Relaxed structures from a DFT study of Cu substituting for Co at the coincidence interface of B20 CoSi(001) with O-terminated α-quartz SiO2(0001)

They can include metastable forms and reference structures, such as a clean host or a free molecule. Learned potentials proposed many of the starting structures, and made any amorphous part.

A periodic cell (Co80CuO84Si116), relaxed in r2SCAN with the first 53 atoms held:
281
Lattice="8.7644 0 0 -4.3822 17.5288 0 0.4487 0.4788 22.386" pbc="T T T"
Si 4.961 2.106 0.055
Si 5.24 7.024 0.192
Co 1.742 8.999 0.379
Si 0.798 11.449 0.407
Si 0.875 2.585 0.453
Si -3.545 15.672 0.505
Si 0.904 15.664 0.513
Co 1.72 0.313 0.612
Co 6.08 4.742 0.554
Co 1.71 4.808 0.555
Si 0.775 6.864 0.585
Co 6.117 9.206 0.722
Co 1.696 13.531 0.729
Co 6.09 0.322 0.773
Co -2.66 13.545 0.801
Si -0.496 4.602 1.247
Si 8.269 0.207 1.279
Si -0.508 8.976 1.32
Si 3.877 13.313 1.329
Si 3.868 0.141 1.441
Co 3.057 2.437 1.383
Si 3.843 4.599 1.356
Co -1.408 6.84 1.446
Co 3.075 6.915 1.446
Si 3.875 9.056 1.356
Co -1.292 11.284 1.366
Si -0.504 13.457 1.439
Co 7.423 2.461 1.516
Co 2.893 11.208 1.535
Co -1.381 15.606 1.588
Co 3.031 15.618 1.562
Si 5.923 9.866 20.24
Si 1.779 1.91 20.289
Si 1.935 6.838 20.293
Si 1.665 12.05 20.29
Si -2.712 14.77 20.303
Si 1.408 17.558 20.334
Si 5.902 5.007 20.362
O 5.599 11.293 20.96
O 2.257 5.487 21.055
O 2.32 0.68 21.152
O 5.605 1.396 21.216
O 0.958 2.953 21.24
O -2.026 13.551 21.185
O 5.63 6.295 21.336
O 5.339 15.816 21.296
O 1.158 16.252 21.252
O 1.503 8 21.426
O 6.083 8.739 21.401
O 1.635 10.843 21.438
O 1.351 13.187 21.415
O 6.093 3.86 21.544
Si -2.283 12.115 22.076
Co 0.837 1.567 2.687
Co 5.191 1.59 2.736
Si 1.704 3.799 2.686
Si 6.035 3.794 2.654
Co 0.836 5.944 2.71
Co 5.183 5.954 2.686
Si 1.687 8.201 2.693
Si 6.038 8.174 2.728
Co 0.755 10.286 2.696
Co 5.197 10.339 2.793
Si -2.734 12.513 2.778
Si 1.662 12.566 2.794
Co 0.806 14.725 2.842
Co 5.153 14.71 2.784
Si -2.721 16.945 2.784
Si 1.687 16.942 2.813
Si -1.332 5.951 3.526
Si 3.064 5.979 3.539
Si -1.355 10.356 3.546
Si 3.052 1.587 3.557
Si 7.441 1.589 3.567
Co -0.41 3.728 3.598
Co 3.932 3.716 3.601
Co -0.446 8.099 3.617
Co 3.937 8.12 3.637
Si 3.042 10.355 3.587
Si -1.349 14.734 3.645
Si 3.042 14.733 3.635
Co -0.458 12.481 3.675
Co 3.913 12.48 3.689
Co -0.449 16.876 3.7
Co 3.944 16.887 3.676
Co 1.735 0.277 4.942
Co 6.133 0.265 4.947
Si 0.867 2.394 4.944
Si 5.256 2.399 4.938
Co 1.746 4.639 4.866
Co 6.127 4.625 4.862
Si 0.874 6.782 4.927
Si 5.252 6.766 4.915
Co 1.731 9.031 4.89
Co 6.102 9.021 4.899
Co -2.656 13.41 4.946
Si 0.856 11.164 4.968
Si 5.245 11.173 4.993
Co 1.733 13.402 4.973
Si -3.535 15.561 5.012
Si 0.867 15.564 5.034
Si -0.504 4.599 5.74
Si 3.885 4.58 5.728
Si -0.529 8.982 5.742
Si 3.857 0.214 5.84
Si 8.249 0.212 5.826
Co 3.021 2.423 5.827
Co 7.397 2.457 5.804
Co -1.378 6.818 5.763
Co 3.012 6.831 5.797
Si 3.868 8.978 5.771
Co -1.379 11.223 5.849
Si -0.506 13.369 5.811
Si 3.866 13.356 5.825
Co 2.97 11.223 5.855
Co -1.389 15.637 5.864
Co 2.998 15.617 5.879
Si 1.68 3.74 7.043
Co 5.199 5.902 7.049
Co 0.771 1.546 7.116
Co 5.194 1.52 7.074
Co 0.853 5.911 7.079
Si 1.702 8.13 7.145
Si 6.057 8.142 7.098
Co 0.817 10.242 7.073
Co 5.168 10.286 7.114
Co 0.826 14.689 7.142
Co 5.155 14.708 7.149
Si 6.08 3.721 7.164
Si -2.722 12.539 7.198
Si -2.72 16.924 7.221
Si 1.672 16.95 7.289
Si 1.655 12.489 7.359
Co 3.923 3.75 7.923
Si 3.058 5.944 7.923
Si -1.29 5.981 7.909
Co -0.455 8.083 7.927
Si 3.002 10.294 7.936
Si -1.362 14.672 7.869
Si 7.376 1.531 7.967
Co -0.411 3.762 7.992
Co 3.906 8.071 8.05
Si -1.239 10.419 8.036
Co 3.913 12.478 8.015
Co -0.533 12.585 8.034
Si 2.967 14.671 7.957
Si 3.15 1.601 8.085
Co 3.89 16.911 8.098
Co -0.452 16.857 8.185
Co 1.692 0.346 9.235
Co 6.161 4.723 9.176
Co 6.151 9.048 9.173
Cu 1.679 4.514 9.264
Si 5.307 6.8 9.324
Co -2.734 13.371 9.338
Si 0.819 6.855 9.432
Co 1.79 8.926 9.398
Si 5.249 11.119 9.45
Co 1.72 15.995 9.415
Co 0.69 11.104 9.456
Co 5.442 0.84 9.594
Si 0.682 2.306 9.567
Co 1.917 13.351 9.591
Si -2.633 15.68 9.741
Co 3.99 15.029 9.83
Co 7.175 2.628 9.86
Si 4.067 4.671 9.932
Co -0.465 14.762 9.88
Si -0.489 9.109 9.99
Co 2.939 11.096 9.975
Co 3.012 2.533 10.127
Co -1.317 6.972 10.124
Si -0.601 4.712 10.198
Co 2.953 6.66 10.179
Si 4.029 9.044 10.155
Si 3.2 17.588 10.203
Si -0.833 12.563 10.384
Si -0.861 17.656 10.485
Si 4.074 12.944 10.57
Si 1.701 14.77 11.269
Si 5.677 2.092 11.402
Si 1.591 10.018 11.411
Si 1.957 5.127 11.457
O 4.088 8.122 11.594
O 3.802 17.66 11.756
O 0.243 4.917 11.86
O 4.251 2.719 12.013
O 7.148 6.759 11.992
O -1.198 12.163 11.958
O 0.185 15.007 11.964
O -1.122 17.202 12.075
O 0.133 9.945 12.219
O 4.291 12.766 12.201
O 2.556 14.717 12.666
O 6.515 1.858 12.805
O 2.559 4.531 12.839
O 2.497 9.754 12.77
Si -0.654 5.949 12.93
Si -0.457 16.073 13.035
Si 7.873 0.993 13.1
Si 3.629 8.648 13.081
Si -0.549 11.17 13.058
Si 3.666 3.462 13.35
Si 3.666 13.739 13.326
O 0.352 1.933 13.564
O 0.505 6.805 13.656
O 4.856 9.331 13.835
O 0.547 12.021 13.883
O 4.814 14.668 13.934
O 0.648 16.812 13.93
O 7.395 4.965 13.988
O 3.027 7.444 13.977
O -1.437 15.246 14.006
O 4.824 4.259 14.102
O -1.566 10.453 14.057
O 2.917 2.357 14.235
O 3.154 17.533 14.332
O 3.007 12.829 14.477
Si 1.422 2.048 14.791
Si 1.651 7.075 14.76
Si 6.045 9.673 14.854
Si -2.659 14.651 14.881
Si 6.168 4.552 14.952
Si 1.778 17.081 15.049
Si 1.631 12.24 15.062
O 1.468 0.63 15.53
O 6.569 8.299 15.534
O -2.386 13.155 15.453
O 1.877 5.753 15.642
O 6.562 3.208 15.741
O 1.199 8.302 15.703
O 1.056 3.239 15.818
O 1.979 10.831 15.752
O 2.09 15.713 15.836
O 5.645 0.727 16.039
O 5.857 5.771 15.962
O 5.535 10.679 16.007
O 1.044 13.292 16.148
O -2.966 15.579 16.151
Si 6.117 7.208 16.648
Si 1.478 9.586 16.637
Si 5.891 12.131 16.621
Si 1.437 4.57 16.655
Si -3.017 17.081 16.719
Si 6.013 2.111 16.802
Si 1.475 14.666 16.9
O 4.732 7.69 17.328
O 4.531 12.636 17.326
O 0.099 10.001 17.366
O 4.704 2.701 17.527
O 0.104 4.977 17.47
O 4.352 17.234 17.52
O 2.693 4.372 17.646
O 0.162 15.324 17.553
O -1.707 17.267 17.639
O 2.627 9.261 17.714
O -1.672 11.965 17.704
O 7.282 7.068 17.76
O 7.195 1.853 17.862
O 2.61 14.344 18.006
Si 3.822 8.451 18.422
Si -0.634 10.961 18.433
Si 3.784 3.573 18.53
Si -0.535 6.006 18.541
Si 3.78 13.37 18.549
Si -0.67 16.363 18.479
Si 8.169 0.787 18.592
O 0.704 1.546 19.132
O 0.348 17.435 19.126
O 4.733 9.515 19.231
O 0.464 11.841 19.236
O 4.743 4.629 19.327
O 0.652 6.79 19.286
O 4.9 14.193 19.344
O 3.205 7.39 19.453
O -1.436 10.005 19.463
O 3.054 12.266 19.507
O -1.503 15.439 19.499
O 3.049 2.628 19.579
O 7.298 5.189 19.589
O 2.916 17.571 19.733

A periodic cell (Co80CuO84Si116, net moment 22.6 μB), relaxed in r2SCAN with the first 53 atoms held:
281
Lattice="8.7644 0 0 -4.3822 17.5288 0 0.4487 0.4788 22.386" pbc="T T T"
Si 4.961 2.106 0.055
Si 5.24 7.024 0.192
Co 1.742 8.999 0.379
Si 0.798 11.449 0.407
Si 0.875 2.585 0.453
Si -3.545 15.672 0.505
Si 0.904 15.664 0.513
Co 1.72 0.313 0.612
Co 6.08 4.742 0.554
Co 1.71 4.808 0.555
Si 0.775 6.864 0.585
Co 6.117 9.206 0.722
Co 1.696 13.531 0.729
Co 6.09 0.322 0.773
Co -2.66 13.545 0.801
Si -0.496 4.602 1.247
Si 8.269 0.207 1.279
Si -0.508 8.976 1.32
Si 3.877 13.313 1.329
Si 3.868 0.141 1.441
Co 3.057 2.437 1.383
Si 3.843 4.599 1.356
Co -1.408 6.84 1.446
Co 3.075 6.915 1.446
Si 3.875 9.056 1.356
Co -1.292 11.284 1.366
Si -0.504 13.457 1.439
Co 7.423 2.461 1.516
Co 2.893 11.208 1.535
Co -1.381 15.606 1.588
Co 3.031 15.618 1.562
Si 5.923 9.866 20.24
Si 1.779 1.91 20.289
Si 1.935 6.838 20.293
Si 1.665 12.05 20.29
Si -2.712 14.77 20.303
Si 1.408 17.558 20.334
Si 5.902 5.007 20.362
O 5.599 11.293 20.96
O 2.257 5.487 21.055
O 2.32 0.68 21.152
O 5.605 1.396 21.216
O 0.958 2.953 21.24
O -2.026 13.551 21.185
O 5.63 6.295 21.336
O 5.339 15.816 21.296
O 1.158 16.252 21.252
O 1.503 8 21.426
O 6.083 8.739 21.401
O 1.635 10.843 21.438
O 1.351 13.187 21.415
O 6.093 3.86 21.544
Si -2.283 12.115 22.076
Co 0.815 1.569 2.695
Co 5.181 1.576 2.746
Si 1.701 3.798 2.693
Si 6.033 3.772 2.684
Co 0.805 5.923 2.733
Co 5.168 5.913 2.716
Si 6.025 8.148 2.746
Si 1.686 8.171 2.708
Co 0.769 10.276 2.667
Co 5.174 10.332 2.792
Si -2.737 12.511 2.775
Si 1.656 12.558 2.796
Co 5.146 14.697 2.799
Si -2.724 16.947 2.78
Si 1.69 16.935 2.809
Co 0.79 14.712 2.851
Si -1.341 5.959 3.537
Si -1.369 10.345 3.536
Si 3.037 1.591 3.558
Si 7.434 1.581 3.57
Co -0.424 3.712 3.642
Co 3.931 3.714 3.623
Si 3.042 5.97 3.554
Co -0.438 8.107 3.634
Co 3.926 8.102 3.646
Si 3.033 10.341 3.585
Si -1.361 14.731 3.643
Si 3.036 14.738 3.633
Co -0.453 12.466 3.67
Co 3.909 12.48 3.709
Co -0.432 16.876 3.708
Co 3.939 16.887 3.681
Co 1.723 0.282 4.927
Co 6.115 0.286 4.946
Co 1.737 4.634 4.886
Co 6.123 4.628 4.86
Si 5.233 6.763 4.949
Co 1.714 9.048 4.892
Co 6.086 9.016 4.903
Co -2.673 13.414 4.94
Si 0.869 2.403 4.968
Si 5.234 2.408 4.953
Si 0.855 6.769 4.952
Si 0.832 11.16 4.982
Si 5.242 11.168 4.992
Co 1.726 13.395 4.956
Si -3.549 15.561 5.018
Si 0.85 15.559 5.062
Si 3.842 0.21 5.837
Si 8.243 0.211 5.836
Co 3.007 2.44 5.836
Co 7.356 2.465 5.803
Si -0.511 4.607 5.757
Si 3.868 4.578 5.771
Co -1.391 6.822 5.785
Co 2.99 6.823 5.813
Si -0.546 8.983 5.762
Si 3.851 8.958 5.784
Co -1.39 11.217 5.845
Si -0.509 13.36 5.81
Si 3.857 13.377 5.834
Co -1.405 15.63 5.845
Co 2.94 11.238 5.867
Co 2.977 15.623 5.876
Co 0.777 1.543 7.115
Co 5.202 1.506 7.078
Co 0.829 5.903 7.096
Co 5.176 5.891 7.085
Si 6.042 8.137 7.115
Co 0.815 10.238 7.089
Co 5.13 10.287 7.108
Si 1.689 3.743 7.157
Si 6.082 3.731 7.219
Si 1.686 8.12 7.164
Si -2.737 12.529 7.192
Co 0.81 14.683 7.196
Co 5.145 14.711 7.173
Si -2.733 16.928 7.232
Si 1.659 16.934 7.328
Si 1.649 12.49 7.388
Si -1.398 14.64 7.823
Si 7.455 5.997 7.943
Si 7.385 1.538 7.958
Si 3.128 1.56 7.995
Co 3.932 3.703 7.992
Co -0.434 3.793 7.96
Si 3.019 5.947 7.952
Co -0.458 8.102 7.953
Si 2.992 10.295 7.965
Si -1.265 10.403 8.024
Co 3.909 12.468 8.004
Co -0.544 12.565 8.034
Si 2.975 14.701 7.964
Co 3.887 8.073 8.062
Co 3.889 16.934 8.116
Co -0.509 16.809 8.22
Co 6.164 4.737 9.25
Co 6.123 9.063 9.177
Co 1.726 0.428 9.271
Co 1.715 4.621 9.328
Si 5.315 6.842 9.342
Co 1.735 8.94 9.381
Co -2.732 13.393 9.355
Si 0.634 2.406 9.511
Si 0.814 6.808 9.452
Co 0.658 11.137 9.52
Si 5.226 11.127 9.461
Co 1.748 16.024 9.483
Co 5.492 0.852 9.614
Co 1.949 13.399 9.58
Si -2.567 15.731 9.636
Co 7.137 2.685 9.833
Co -0.259 14.547 9.772
Si 4.051 4.783 9.931
Co 4.071 15.088 9.861
Si -0.525 9.109 10.026
Co 2.954 11.088 10.011
Co -1.328 6.993 10.146
Cu 2.957 2.527 10.155
Si -0.502 4.727 10.207
Co 2.957 6.713 10.246
Si 4.008 9.054 10.161
Si 3.288 17.71 10.207
Si -1.042 12.373 10.406
Si -0.789 17.584 10.487
Si 4.068 12.935 10.598
Si 1.669 14.761 11.321
Si 5.727 2.155 11.426
Si 1.876 5.153 11.46
Si 1.625 10.048 11.462
O 4.029 8.071 11.58
O 3.832 17.694 11.781
O 0.192 4.966 11.93
O 4.302 2.832 11.991
O 7.105 6.813 12.021
O -1.305 12.091 12.017
O -1.101 17.074 12.043
O 0.193 14.866 12.09
O 4.328 12.81 12.227
O 0.174 9.968 12.281
O 2.637 14.783 12.638
O 6.514 1.865 12.842
O 2.531 4.545 12.82
O 2.523 9.73 12.815
Si -0.704 6.004 12.966
Si 7.878 1.007 13.129
Si 3.635 8.601 13.092
Si -0.561 11.155 13.111
Si -0.443 16.005 13.077
Si 3.657 3.507 13.339
Si 3.683 13.772 13.347
O 0.35 1.952 13.592
O 0.463 6.853 13.692
O 4.899 9.259 13.811
O 0.504 12.067 13.908
O 0.653 16.806 13.934
O 7.344 5.022 14.028
O 3.023 7.408 13.993
O 4.813 14.689 13.998
O 4.775 4.305 14.146
O -1.535 10.408 14.129
O -1.432 15.241 14.084
O 2.923 2.358 14.187
O 3.156 17.538 14.351
O 2.971 12.862 14.464
Si 1.448 2.038 14.792
Si 1.636 7.073 14.776
Si 6.044 9.631 14.874
Si -2.66 14.642 14.94
Si 6.132 4.566 14.985
Si 1.609 12.262 15.072
Si 1.777 17.081 15.059
O 1.508 0.602 15.503
O -2.402 13.13 15.474
O 1.845 5.737 15.64
O 6.566 8.264 15.566
O 6.541 3.2 15.729
O 1.224 8.304 15.731
O 1.964 10.845 15.743
O 2.091 15.711 15.843
O 1.096 3.205 15.851
O 5.825 5.745 16.041
O 5.495 10.65 16.002
O 5.636 0.721 16.052
O 1.038 13.298 16.178
O -2.958 15.562 16.218
Si 1.48 9.604 16.644
Si 5.864 12.098 16.628
Si 1.429 4.561 16.668
Si 6.099 7.194 16.69
Si -3.011 17.089 16.725
Si 5.996 2.114 16.803
Si 1.473 14.677 16.917
O 4.714 7.704 17.341
O 4.507 12.62 17.326
O 0.095 10.006 17.369
O 4.682 2.707 17.517
O 0.083 4.96 17.468
O 4.345 17.272 17.496
O 0.159 15.342 17.558
O 2.683 4.398 17.668
O 2.626 9.302 17.731
O -1.702 11.936 17.714
O -1.715 17.292 17.66
O 7.265 7.062 17.802
O 7.176 1.872 17.872
O 2.61 14.355 18.022
Si 3.811 8.473 18.432
Si -0.637 10.959 18.441
Si 3.777 3.584 18.532
Si -0.677 16.376 18.486
Si 8.159 0.805 18.588
Si -0.535 5.992 18.551
Si 3.776 13.371 18.552
O 0.695 1.555 19.137
O 0.342 17.446 19.134
O 4.732 9.536 19.23
O 0.463 11.852 19.23
O 4.75 4.635 19.319
O 0.666 6.775 19.269
O 4.907 14.188 19.339
O 3.203 7.412 19.465
O -1.427 10.003 19.48
O 3.056 12.269 19.515
O -1.504 15.444 19.502
O 3.046 2.636 19.582
O 7.314 5.178 19.614
O 2.912 17.57 19.723

A periodic cell (Co80CuO84Si116, net moment 19.8 μB), relaxed in r2SCAN with the first 53 atoms held:
281
Lattice="8.7644 0 0 -4.3822 17.5288 0 0.4487 0.4788 22.386" pbc="T T T"
Si 4.961 2.106 0.055
Si 5.24 7.024 0.192
Co 1.742 8.999 0.379
Si 0.798 11.449 0.407
Si 0.875 2.585 0.453
Si -3.545 15.672 0.505
Si 0.904 15.664 0.513
Co 1.72 0.313 0.612
Co 6.08 4.742 0.554
Co 1.71 4.808 0.555
Si 0.775 6.864 0.585
Co 6.117 9.206 0.722
Co 1.696 13.531 0.729
Co 6.09 0.322 0.773
Co -2.66 13.545 0.801
Si -0.496 4.602 1.247
Si 8.269 0.207 1.279
Si -0.508 8.976 1.32
Si 3.877 13.313 1.329
Si 3.868 0.141 1.441
Co 3.057 2.437 1.383
Si 3.843 4.599 1.356
Co -1.408 6.84 1.446
Co 3.075 6.915 1.446
Si 3.875 9.056 1.356
Co -1.292 11.284 1.366
Si -0.504 13.457 1.439
Co 7.423 2.461 1.516
Co 2.893 11.208 1.535
Co -1.381 15.606 1.588
Co 3.031 15.618 1.562
Si 5.923 9.866 20.24
Si 1.779 1.91 20.289
Si 1.935 6.838 20.293
Si 1.665 12.05 20.29
Si -2.712 14.77 20.303
Si 1.408 17.558 20.334
Si 5.902 5.007 20.362
O 5.599 11.293 20.96
O 2.257 5.487 21.055
O 2.32 0.68 21.152
O 5.605 1.396 21.216
O 0.958 2.953 21.24
O -2.026 13.551 21.185
O 5.63 6.295 21.336
O 5.339 15.816 21.296
O 1.158 16.252 21.252
O 1.503 8 21.426
O 6.083 8.739 21.401
O 1.635 10.843 21.438
O 1.351 13.187 21.415
O 6.093 3.86 21.544
Si -2.283 12.115 22.076
Co 0.816 1.566 2.698
Co 5.183 1.573 2.749
Si 1.702 3.799 2.694
Si 6.034 3.77 2.683
Co 0.807 5.925 2.728
Co 5.17 5.913 2.715
Si 6.025 8.147 2.745
Si 1.686 8.171 2.706
Co 0.769 10.275 2.667
Co 5.174 10.331 2.792
Si -2.738 12.511 2.776
Si 1.654 12.557 2.796
Co 0.789 14.713 2.85
Co 5.146 14.699 2.798
Si -2.722 16.946 2.78
Si 1.691 16.935 2.809
Si -1.338 5.957 3.533
Si -1.37 10.346 3.536
Si 3.041 1.592 3.56
Si 7.438 1.582 3.571
Co -0.422 3.709 3.643
Co 3.933 3.711 3.622
Si 3.042 5.968 3.551
Co -0.438 8.106 3.633
Co 3.926 8.1 3.646
Si 3.033 10.341 3.585
Si -1.363 14.731 3.644
Si 3.036 14.735 3.63
Co -0.456 12.466 3.67
Co 3.908 12.478 3.71
Co -0.432 16.877 3.712
Co 3.944 16.886 3.686
Co 1.73 0.287 4.928
Co 6.126 0.288 4.945
Co 1.741 4.634 4.887
Co 6.129 4.621 4.855
Si 0.858 6.768 4.946
Si 5.235 6.76 4.944
Co 1.715 9.047 4.89
Co 6.086 9.014 4.9
Co -2.675 13.411 4.944
Si 0.877 2.406 4.971
Si 5.236 2.405 4.96
Si 0.829 11.159 4.982
Si 5.239 11.167 4.995
Co 1.725 13.392 4.952
Si -3.546 15.556 5.019
Si 0.852 15.559 5.053
Si 8.243 0.198 5.847
Co 7.365 2.463 5.815
Si -0.506 4.605 5.755
Si 3.869 4.577 5.762
Co -1.388 6.818 5.781
Co 2.988 6.823 5.81
Si -0.548 8.979 5.76
Si 3.851 8.957 5.783
Co -1.395 11.212 5.844
Si -0.518 13.356 5.814
Si 3.856 13.373 5.832
Co -1.404 15.637 5.846
Si 3.852 0.21 5.852
Co 3.019 2.426 5.851
Co 2.937 11.237 5.869
Co 2.976 15.624 5.867
Co 0.768 1.536 7.103
Co 5.228 1.494 7.088
Si 1.692 3.738 7.143
Co 0.826 5.899 7.092
Co 5.185 5.887 7.073
Si 6.041 8.131 7.113
Co 0.812 10.23 7.085
Co 5.131 10.284 7.11
Si 6.089 3.728 7.214
Si 1.687 8.117 7.163
Si -2.738 12.534 7.208
Co 0.801 14.685 7.16
Co 5.151 14.714 7.166
Si -2.716 16.945 7.222
Si 1.68 16.926 7.348
Si 1.632 12.486 7.391
Si -1.401 14.651 7.834
Si 3.035 5.941 7.949
Si 7.452 5.987 7.94
Co -0.46 8.093 7.949
Si 2.943 14.664 7.936
Si 7.408 1.515 7.993
Co 3.941 3.72 7.971
Co -0.425 3.776 7.955
Si 2.992 10.293 7.963
Si -1.268 10.395 8.02
Co 3.891 12.484 8.003
Co -0.553 12.553 8.03
Si 3.181 1.585 8.058
Co 3.89 8.065 8.057
Co -0.49 16.813 8.229
Co 3.914 16.891 8.17
Co 1.722 0.455 9.248
Co 6.161 4.725 9.245
Co 6.118 9.053 9.174
Co 1.703 4.633 9.293
Si 5.299 6.816 9.345
Co 1.734 8.929 9.376
Si 5.217 11.119 9.448
Co -2.723 13.404 9.377
Si 0.692 2.437 9.538
Si 0.811 6.807 9.458
Co 0.659 11.112 9.511
Si -2.801 15.773 9.537
Co 1.748 15.969 9.468
Co 5.414 0.87 9.641
Co 1.857 13.339 9.623
Co 7.143 2.677 9.846
Cu -0.391 14.651 9.846
Si 4.032 4.727 9.941
Co 3.953 14.929 9.867
Si -0.532 9.094 10.023
Co 2.949 11.066 10.015
Co -1.336 6.982 10.138
Co 3.036 2.509 10.217
Si -0.508 4.725 10.2
Co 2.963 6.694 10.237
Si 4.006 9.038 10.16
Si 3.167 17.657 10.213
Si -1.032 12.35 10.387
Si -0.869 17.632 10.529
Si 4.069 12.864 10.662
Si 5.699 2.16 11.427
Si 1.888 5.125 11.442
Si 1.681 14.771 11.354
Si 1.63 10.047 11.468
O 4.026 8.056 11.58
O 3.796 17.696 11.755
O 0.198 4.953 11.913
O 4.274 2.842 12
O 7.104 6.793 12.013
O -1.28 12.103 12.005
O -1.154 17.045 12.061
O 0.241 14.894 12.172
O 0.18 9.973 12.287
O 4.332 12.75 12.288
O 2.682 14.78 12.645
O 6.501 1.878 12.84
O 2.522 4.562 12.833
O 2.522 9.713 12.82
Si -0.697 5.989 12.956
Si 7.862 1.007 13.112
Si 3.636 8.585 13.093
Si -0.555 11.164 13.11
Si -0.447 16.029 13.114
Si 3.642 3.521 13.355
Si 3.701 13.76 13.376
O 0.345 1.94 13.579
O 0.462 6.847 13.684
O 4.899 9.245 13.812
O 0.506 12.072 13.917
O 7.352 5.007 14.018
O 3.025 7.393 13.994
O 4.843 14.676 14.005
O 0.621 16.886 13.953
O -1.547 10.421 14.114
O -1.41 15.256 14.139
O 2.909 2.368 14.196
O 4.779 4.301 14.151
O 3.146 17.538 14.337
O 2.966 12.883 14.504
Si 1.433 2.031 14.789
Si 1.634 7.062 14.771
Si 6.044 9.636 14.868
Si 6.14 4.567 14.983
Si -2.646 14.643 14.968
Si 1.603 12.265 15.088
Si 1.773 17.098 15.065
O 1.505 0.592 15.495
O -2.384 13.132 15.498
O 1.833 5.722 15.632
O 6.577 8.278 15.569
O 6.547 3.207 15.739
O 1.227 8.294 15.729
O 1.958 10.841 15.746
O 2.068 15.705 15.818
O 1.076 3.192 15.855
O 5.835 5.757 16.026
O 5.491 10.655 15.996
O 5.666 0.725 16.087
O 1.021 13.292 16.198
O -2.978 15.559 16.243
Si 1.479 9.595 16.643
Si 5.865 12.094 16.637
Si 1.418 4.551 16.666
Si 6.106 7.201 16.686
Si -3.022 17.092 16.728
Si 6.004 2.129 16.82
Si 1.465 14.681 16.913
O 4.718 7.704 17.34
O 4.506 12.618 17.33
O 0.094 9.995 17.371
O 4.678 2.717 17.516
O 0.075 4.957 17.468
O 4.328 17.296 17.484
O 0.157 15.355 17.558
O 2.672 4.394 17.667
O 2.625 9.296 17.73
O -1.708 11.921 17.727
O -1.727 17.297 17.666
O 7.267 7.064 17.801
O 7.174 1.905 17.904
O 2.614 14.367 18.01
Si 3.813 8.471 18.431
Si -0.635 10.948 18.445
Si 3.772 3.588 18.534
Si 3.774 13.379 18.549
Si -0.682 16.383 18.488
Si 8.154 0.817 18.592
Si -0.535 5.992 18.551
O 0.698 1.553 19.138
O 0.337 17.452 19.137
O 4.732 9.536 19.229
O 0.463 11.845 19.231
O 4.747 4.639 19.319
O 0.668 6.773 19.268
O 4.905 14.193 19.338
O 3.205 7.411 19.465
O -1.422 9.993 19.487
O 3.052 12.279 19.512
O -1.504 15.445 19.503
O 3.047 2.638 19.585
O 7.313 5.179 19.614
O 2.911 17.57 19.721
